First-principles data

| Formula | Space group | Case | Method | Remark | Result |
|---|---|---|---|---|---|
| ordered MnHg₀.₅Cd₀.₅ | Fm-3m | +2.4% strain applied along the [111] axis | PET-OMat-S (machine-learned potential) | - | energy relative to the unstrained cell 3.880 meV/atom; uniaxial stress, positive in tension 2.742 GPa |
| ordered In₀.₅Ga₀.₅P₀.₅Sb₀.₅ | Pm | -2.25% strain applied along the [100] axis | PET-OMAD-S (machine-learned potential) | - | energy relative to the unstrained cell 1.919 meV/atom; uniaxial stress, positive in tension -1.006 GPa |
| layered Cs₃Sb₂I₉ | - | +2.4% biaxial (0001) strain at constant perpendicular cell length | SevenNet-l3i5 (machine-learned potential) | - | energy relative to the unstrained cell 1.761 meV/atom; mean in-plane stress, positive in tension 0.213 GPa |
| Ti-Co-Ag-Al compound TiCoAgAl | P4mm | -3.6% biaxial (001) strain at constant perpendicular cell length | EAM (force field) | doubtful: it relaxed to a cell whose proportions differ from the given one's by over 8% | energy relative to the unstrained cell 34.55 meV/atom; mean in-plane stress, positive in tension -10.53 GPa |
| zinc-blende SiGe | F-43m | +0.75% biaxial strain in the (001) plane | GFN1-xTB (tight binding) | - | energy relative to the unstrained cell 0.916 meV/atom; mean in-plane stress, positive in tension 0.834 GPa |
| CaF2-type CoSi₂ | - | +0.5% strain applied along the [111] axis | PET-OMAD-S (machine-learned potential) | - | energy relative to the unstrained cell 0.198 meV/atom; uniaxial stress, positive in tension 1.171 GPa |
| Cs₂SnI₆ double perovskite | - | -2% strain applied along the [001] axis | PBE+D3(BJ) | - | energy relative to the unstrained cell 0.395 meV/atom; uniaxial stress, positive in tension -0.153 GPa |
| Co6ZrSiGe5 | P6mm | +1.5% biaxial strain in the (0001) plane | LAK | - | energy relative to the unstrained cell 5.839 meV/atom; mean in-plane stress, positive in tension 4.471 GPa |
| Zr₃Si₃N₈ | R3 | -4.5% biaxial (0001) strain at constant perpendicular cell length | MACE-MPA-0 (machine-learned potential) | - | energy relative to the unstrained cell 54.80 meV/atom; mean in-plane stress, positive in tension -18.94 GPa |
| Zn2SnGeO6 | R3 | -0.75% biaxial strain in the (10-10) plane | rigid-ion Morse (force field) | - | energy relative to the unstrained cell 1.440 meV/atom; mean in-plane stress, positive in tension -3.035 GPa |
| Na₃BaLuSe₄ (sodium barium lutetium selenide) | P-43m | +1.5% strain applied along the [001] axis | PET-MAD-S 1.6 (machine-learned potential) | - | energy relative to the unstrained cell 0.546 meV/atom; uniaxial stress, positive in tension 0.344 GPa |
| Al₃As₂Sb | P3m1 | -4.5% biaxial (11-20) strain at constant perpendicular cell length | PET-OMat-S+D3(BJ) (machine-learned potential) | - | energy relative to the unstrained cell 53.83 meV/atom; mean in-plane stress, positive in tension -8.360 GPa |